Simulation summary

[DFT-PBEsol] tetragonal P42/nmc HfO₂ co-doped with Al on 12.5% of cation sites and F on 6.25% of anion sites, stress-free, one quasi-random Hf28Al4O60F4 cell (remark: the same calculation in r2SCAN+rVV10 missed its lab check; the tetragonal cell is distorted, and is tetragonal only on average; the cell is held, and may deform if free; functionals disagree widely): mean static permittivity (at fixed strain) = 49.5, lowest principal static permittivity (at fixed strain) = 19.0, middle principal static permittivity (at fixed strain) = 43.1, highest principal static permittivity (at fixed strain) = 86.5
[r2SCAN+rVV10] tetragonal (P42/nmc) Hf0.5Zr0.5O2 with Ti on 6.25% of the cation sites, clamped to the polar phase's (111) plane at -3% biaxial strain, in its own lowest orientation, one quasi-random Hf15Zr15Ti2O64 cell (remark: this method missed its lab check; the tetragonal cell is distorted, and is tetragonal only on average; linear only in small fields): mean static permittivity (at fixed strain) = 26.4, static permittivity normal to the film (at fixed strain, with its fourfold axis at about 55° to the film's normal) = 26.7, lowest principal static permittivity (at fixed strain) = 16.8, middle principal static permittivity (at fixed strain) = 29.6, highest principal static permittivity (at fixed strain) = 32.8
[r2SCAN+rVV10 with PBEsol's Born charges and ε∞] perovskite-phase NaTaO₃, (001) film at -2% biaxial strain, space group Pnma, pseudocubic axes a ≤ b, single domain at 0 K and fixed strain (remark: this method missed its lab check; a very soft mode makes the permittivity uncertain normal to the film; functionals disagree over twofold along one direction; the soft mode is very sensitive to the pseudopotentials): mean static permittivity = 224, static permittivity normal to the film = 550, static permittivity along a = 62.8, static permittivity along b = 62.8, static permittivity along c = 550
[DFT-PBEsol] tetragonal (P42/nmc) ZrO₂ co-doped with 6.25 at.% Sr and 6.25 at.% Mo (cation basis), stress-free, one quasi-random Zr28Sr2Mo2O64 cell (remark: the same calculation in r2SCAN+rVV10 missed its lab check): mean static permittivity (at fixed strain) = 40.2, lowest principal static permittivity (at fixed strain) = 25.9, middle principal static permittivity (at fixed strain) = 44.1, highest principal static permittivity (at fixed strain) = 50.6
[r2SCAN+rVV10] Ti-doped polar orthorhombic ZrO₂ (Pca2₁) with Ti on 6.25% of cation sites, (111) film at -2% biaxial strain, one quasi-random Zr30Ti2O64 cell (remark: not checked against measurements): mean static permittivity (at fixed strain) = 25.4, static permittivity normal to the film (at fixed strain) = 26.9, mean optical permittivity = 5.19, static permittivity along the long axis a (at fixed strain) = 21.7, static permittivity along b (at fixed strain) = 26.7, static permittivity along the polar axis c (at fixed strain) = 27.7
[DFT-PBEsol] In/Ta co-substituted anatase TiO₂ with 1 In and 1 Ta on the Ti sublattice per 8 f.u., lowest arrangement found, stress-free, space group P2, the ideal anatase cell's axes a ≤ b, single domain at 0 K and fixed strain (remark: the same calculation in r2SCAN+rVV10 missed its lab check; a very soft mode makes the permittivity uncertain along one axis; functionals disagree over twofold along one direction; functionals disagree on whether it's polar; the cell is polar, so this may be a frozen ferroelectric's response; its symmetry isn't settled): mean static permittivity = 164, static permittivity along a = 233, static permittivity along b = 233, static permittivity along c = 24.6
[DFT (LDA)] monoclinic P21/c HfO₂ co-doped with La (6.25%) and Nb (6.25%) on the cation sublattice, clamped to the polar phase's (001) plane at -2% biaxial strain, in its own lowest orientation, one quasi-random Hf28La2Nb2O64 cell (remark: not checked against measurements): mean static permittivity (at fixed strain) = 18.4, static permittivity normal to the film (at fixed strain, with its long axis along the film's normal and its twofold axis in the film's plane) = 15.4, mean optical permittivity = 5.16, lowest principal static permittivity (at fixed strain) = 15.2, middle principal static permittivity (at fixed strain) = 19.2, highest principal static permittivity (at fixed strain) = 20.7
[r2SCAN+rVV10 with PBEsol's Born charges and ε∞] coherent rutile TiO₂/HfO₂ multilayer with periodic (101) stacking, 1 and 1 cation planes in turn, stress-free, space group Pc, the ideal rutile cell's axes, single domain at 0 K and fixed strain (remark: this method missed its lab check; the cell is polar, so this may be a frozen ferroelectric's response; undoped rutile TiO2 comes out much too soft): mean static permittivity = 44.8, static permittivity normal to the layers = 47.4, static permittivity along a = 38.9, static permittivity along b = 48.0, static permittivity along c = 47.5
[DFT (LDA)] coherent rutile TiO₂/SiO₂ multilayer with periodic (110) stacking, 2 and 1 cation planes in turn, stress-free, space group Cmmm, the ideal rutile cell's axes a ≤ b, single domain at 0 K and fixed strain (remark: the same calculation in r2SCAN+rVV10 missed its lab check; functionals give different space groups; undoped rutile TiO2 comes out much too soft): mean static permittivity = 99.3, static permittivity normal to the layers = 33.2, static permittivity along a = 46.5, static permittivity along b = 46.5, static permittivity along c = 205
[r2SCAN+rVV10] vacancy-compensated Mg-doped Hf₀.₅Zr₀.₅O₂ (monoclinic, P21/c) with 3.12% Mg on cation sites and 1.56% vacancies on O sites, clamped to the polar phase's (111) plane at -1% biaxial strain, in its own lowest orientation, one quasi-random Zr16Hf15MgO63 cell (remark: not checked against measurements; the monoclinic phase is strongly distorted): mean static permittivity (at fixed strain) = 23.6, static permittivity normal to the film (at fixed strain, with its long axis at about 55° to the film's normal, its twofold axis at about 55° to the film's normal and the normal within its acute angle) = 21.5, mean optical permittivity = 4.66, lowest principal static permittivity (at fixed strain) = 16.2, middle principal static permittivity (at fixed strain) = 22.1, highest principal static permittivity (at fixed strain) = 32.5
[DFT-PBEsol] tetragonal (P42/nmc) ZrO2 with Mg on 3.12% of the cation sites and compensating vacancies on 1.56% of the O sites, clamped to the polar phase's (111) plane at +2% biaxial strain, in its own lowest orientation, one quasi-random Zr31MgO63 cell (remark: the same calculation in r2SCAN+rVV10 missed its lab check; the tetragonal cell is distorted, and is tetragonal only on average): mean static permittivity (at fixed strain) = 41.2, static permittivity normal to the film (at fixed strain, with its fourfold axis at about 55° to the film's normal) = 29.7, lowest principal static permittivity (at fixed strain) = 21.4, middle principal static permittivity (at fixed strain) = 38.1, highest principal static permittivity (at fixed strain) = 64.0
[hybrid DFT (HSE06)] O-deficient Sc-doped monoclinic Hf₀.₅Zr₀.₅O₂ (P21/c), 6.25% of cations replaced by Sc, 1.56% of O sites vacant to balance the dopant and 1.56% more vacant and uncompensated, stress-free, one quasi-random Hf15Zr15Sc2O62 cell (remark: not checked against measurements): mean static permittivity (at fixed strain) = 17.9, mean optical permittivity = 4.49, lowest principal static permittivity (at fixed strain) = 15.5, middle principal static permittivity (at fixed strain) = 18.4, highest principal static permittivity (at fixed strain) = 19.8
[r2SCAN+rVV10 with PBEsol's Born charges and ε∞] 8-formula-unit anatase TiO₂ cell containing 1 substitutional Mg_Ti and 2 interstitial H_i, lowest arrangement found, stress-free, space group P1, the ideal anatase cell's axes a ≤ b, single domain at 0 K and fixed strain (remark: this method missed its lab check): mean static permittivity = 49.8, static permittivity along a = 61.7, static permittivity along b = 65.0, static permittivity along c = 22.8
[r2SCAN+rVV10] vacancy-compensated Pb-doped Hf₀.₅Zr₀.₅O₂ (monoclinic, P21/c) with 3.12% Pb on cation sites and 1.56% vacancies on O sites, stress-free, one quasi-random Zr16Hf15PbO63 cell: mean static permittivity (at fixed strain) = 19.2, lowest principal static permittivity (at fixed strain) = 15.9, middle principal static permittivity (at fixed strain) = 20.3, highest principal static permittivity (at fixed strain) = 21.3
[DFT (LDA)] vacancy-compensated Mn-doped HfO₂ (monoclinic, P21/c) with 6.25% Mn on cation sites and 3.12% vacancies on O sites, stress-free, one quasi-random Hf30Mn2O62 cell: mean static permittivity (at fixed strain) = 17.1, lowest principal static permittivity (at fixed strain) = 14.7, middle principal static permittivity (at fixed strain) = 17.8, highest principal static permittivity (at fixed strain) = 18.8
[r2SCAN+rVV10 with PBEsol's Born charges and ε∞] perovskite SrTiO₃ with 1 Ti replaced by Ta and 1 O by N in a supercell of 4 formula units, lowest arrangement found, stress-free, space group P4, pseudocubic axes a ≤ b ≤ c, single domain at 0 K and fixed strain (remark: this method missed its lab check; the cell is polar, so this may be a frozen ferroelectric's response; omits the quantum motion that keeps real SrTiO3 non-polar): mean static permittivity = 145, static permittivity along a = 173, static permittivity along b = 173, static permittivity along c = 88.8
[r2SCAN+rVV10] vacancy-compensated Ca-doped Hf₀.₅Zr₀.₅O₂ (monoclinic, P21/c) with 3.12% Ca on cation sites and 1.56% vacancies on O sites, clamped to the polar phase's (111) plane at +3% biaxial strain, in its own lowest orientation, one quasi-random Zr16Hf15CaO63 cell (remark: not checked against measurements): mean static permittivity (at fixed strain) = 19.7, static permittivity normal to the film (at fixed strain, with its long axis at about 55° to the film's normal, its twofold axis at about 55° to the film's normal and the normal within its obtuse angle) = 20.2, mean optical permittivity = 4.79, lowest principal static permittivity (at fixed strain) = 16.3, middle principal static permittivity (at fixed strain) = 20.7, highest principal static permittivity (at fixed strain) = 22.1
[DFT (LDA)] perovskite SrTiO₃ supercell of 8 formula units with 1 Ti replaced by Ga and another 1 by Nb, lowest arrangement found, stress-free, space group P1, pseudocubic axes a ≤ b ≤ c, single domain at 0 K and fixed strain (remark: the same calculation in r2SCAN+rVV10 missed its lab check; functionals disagree over twofold along one direction; the cell is polar, so this may be a frozen ferroelectric's response; omits the quantum motion that keeps real SrTiO3 non-polar): mean static permittivity = 197, static permittivity along a = 145, static permittivity along b = 146, static permittivity along c = 300
[DFT-PBEsol] rutile-structured TiO₂ with 1 aluminum substituted for titanium and 1 interstitially incorporated hydrogen per 8 formula units, lowest arrangement found, (110) film clamped to the lattice of RuO2, space group P1, the ideal rutile cell's axes a ≤ b, single domain at 0 K and fixed strain (remark: the same calculation in r2SCAN+rVV10 missed its lab check; the cell is polar, so this may be a frozen ferroelectric's response; undoped rutile TiO2 comes out much too soft): mean static permittivity = 115, static permittivity normal to the film = 133, static permittivity along a = 86.9, static permittivity along b = 108, static permittivity along c = 149
[DFT (r2SCAN)] Sn-doped m-HfO₂ (P21/c), 6.25 cat% Sn, clamped to the polar phase's (111) plane at +2% biaxial strain, in its own lowest orientation, one quasi-random Hf30Sn2O64 cell (remark: not checked against measurements): mean static permittivity (at fixed strain) = 18.5, static permittivity normal to the film (at fixed strain, with its long axis at about 55° to the film's normal, its twofold axis at about 55° to the film's normal and the normal within its obtuse angle) = 19.3, mean optical permittivity = 4.68, lowest principal static permittivity (at fixed strain) = 15.3, middle principal static permittivity (at fixed strain) = 19.6, highest principal static permittivity (at fixed strain) = 20.5
[DFT-PBEsol] polar Pca2₁ phase of HfO₂ with 6.25 cat.% Gd and compensating vacancies on 1.56% of O sites, (111) film at -2% biaxial strain, one quasi-random Hf30Gd2O63 cell (remark: not checked against measurements): mean static permittivity (at fixed strain) = 21.6, static permittivity normal to the film (at fixed strain) = 22.7, mean optical permittivity = 5.10, static permittivity along the long axis a (at fixed strain) = 19.1, static permittivity along b (at fixed strain) = 23.1, static permittivity along the polar axis c (at fixed strain) = 22.6
[DFT (LDA)] tetragonal P42/nmc ZrO₂ with Sn substituting 6.25% of the cations, stress-free, one quasi-random Zr30Sn2O64 cell (remark: the same calculation in r2SCAN+rVV10 missed its lab check): mean static permittivity (at fixed strain) = 47.4, lowest principal static permittivity (at fixed strain) = 28.4, middle principal static permittivity (at fixed strain) = 55.1, highest principal static permittivity (at fixed strain) = 58.7
[r2SCAN+rVV10] tetragonal Sr:HfO₂ (space group P42/nmc) with 6.25% Sr on the cation sublattice, 3.12% compensating vacancies on the O sublattice and sequential dopant filling of adjacent cation layers perpendicular to the polar phase's c axis, stress-free, Hf30Sr2O62 cell (remark: this method missed its lab check; the tetragonal cell is distorted, and is tetragonal only on average): mean static permittivity (at fixed strain) = 29.1, lowest principal static permittivity (at fixed strain) = 25.4, middle principal static permittivity (at fixed strain) = 28.6, highest principal static permittivity (at fixed strain) = 33.2
[r2SCAN+rVV10] monoclinic (P21/c) Hf0.5Zr0.5O2 with V on 12.5% of the cation sites and compensating vacancies on 3.12% of the cation sites, stress-free, one quasi-random Zr14Hf13V4O64 cell: mean static permittivity (at fixed strain) = 20.6, lowest principal static permittivity (at fixed strain) = 17.0, middle principal static permittivity (at fixed strain) = 21.6, highest principal static permittivity (at fixed strain) = 23.1
[DFT (LDA)] Ca-substituted perovskite BaTiO₃ (5 Ca on Ba sites per 8 formula units), one quasi-random cell, stress-free, space group Pmm2, pseudocubic axes a ≤ b ≤ c, single domain at 0 K and fixed strain (remark: the same calculation in r2SCAN+rVV10 missed its lab check; the perovskite cell's tilts and polarity may come from its cation order; the cell is polar, so this may be a frozen ferroelectric's response): mean static permittivity = 117, static permittivity along a = 172, static permittivity along b = 142, static permittivity along c = 35.9
[DFT (LDA)] monoclinic (P21/c) Hf0.5Zr0.5O2 with Sr on 3.12% of the cation sites and compensating vacancies on 1.56% of the O sites, clamped to the polar phase's (001) plane at +3% biaxial strain, in its own lowest orientation, one quasi-random Zr16Hf15SrO63 cell (remark: not checked against measurements): mean static permittivity (at fixed strain) = 18.9, static permittivity normal to the film (at fixed strain, with its long axis in the film's plane and its twofold axis in the film's plane) = 20.7, mean optical permittivity = 5.06, lowest principal static permittivity (at fixed strain) = 16.1, middle principal static permittivity (at fixed strain) = 19.7, highest principal static permittivity (at fixed strain) = 20.8
[DFT-PBEsol] vacancy-compensated B-doped HfO₂ (monoclinic, P21/c) with 12.5% B on cation sites and 3.12% vacancies on O sites, stress-free, one quasi-random Hf28B4O62 cell: mean static permittivity (at fixed strain) = 16.2, lowest principal static permittivity (at fixed strain) = 14.1, middle principal static permittivity (at fixed strain) = 16.5, highest principal static permittivity (at fixed strain) = 17.8
[DFT-PBEsol] anatase TiO₂:Ta,N (1 Ta replacing Ti, 1 N replacing O, 16-formula-unit cell), lowest arrangement found, stress-free, space group Pm, the ideal anatase cell's axes a ≤ b, single domain at 0 K and fixed strain (remark: the same calculation in r2SCAN+rVV10 missed its lab check): mean static permittivity = 52.6, static permittivity along a = 61.3, static permittivity along b = 67.7, static permittivity along c = 28.9
[hybrid DFT (HSE06)] t-phase ZrO₂ (P42/nmc) with 12.5% Er (cation-site basis) and 3.12% compensating O vacancies (O-site basis), stress-free, one quasi-random Zr28Er4O62 cell (remark: the same calculation in r2SCAN+rVV10 missed its lab check): mean static permittivity (at fixed strain) = 33.9, lowest principal static permittivity (at fixed strain) = 30.5, middle principal static permittivity (at fixed strain) = 33.8, highest principal static permittivity (at fixed strain) = 37.5
[DFT-PBEsol] vacancy-compensated Ga-doped Hf₀.₅Zr₀.₅O₂ (monoclinic, P21/c) with 12.5% Ga on cation sites and 3.12% vacancies on O sites, clamped to the polar phase's (001) plane at +2% biaxial strain, in its own lowest orientation, one quasi-random Hf14Zr14Ga4O62 cell (remark: not checked against measurements): mean static permittivity (at fixed strain) = 18.9, static permittivity normal to the film (at fixed strain, with its long axis in the film's plane and its twofold axis in the film's plane) = 20.9, mean optical permittivity = 4.98, lowest principal static permittivity (at fixed strain) = 16.8, middle principal static permittivity (at fixed strain) = 18.9, highest principal static permittivity (at fixed strain) = 20.9
[r2SCAN+rVV10 with PBEsol's Born charges and ε∞] rutile modification of TiO₂, (100) film strained 25% of the way to the lattice of RuO2, space group Pnnm, the ideal rutile cell's axes, single domain at 0 K and fixed strain (remark: this method missed its lab check; functionals disagree on whether it's polar; its symmetry isn't settled; undoped rutile TiO2 comes out much too soft): mean static permittivity = 700, static permittivity normal to the film = 396, static permittivity along a = 396, static permittivity along b = 368, static permittivity along c = 1330
[DFT-PBEsol] Ce-doped polar orthorhombic ZrO₂ (Pca2₁) with Ce on 12.5% of cation sites, (001) film at 0% biaxial strain, one quasi-random Zr28Ce4O64 cell (remark: not checked against measurements): mean static permittivity (at fixed strain) = 29.5, static permittivity normal to the film (at fixed strain) = 32.8, mean optical permittivity = 5.83, static permittivity along the long axis a (at fixed strain) = 24.8, static permittivity along b (at fixed strain) = 31.0, static permittivity along the polar axis c (at fixed strain) = 32.8